First-principles data

1. InGaAl8N10 (space group P4/m): r²SCAN+rVV10 (remark: doubtful: it includes the strain energy of another functional's geometry) E_f -1.20 eV per atom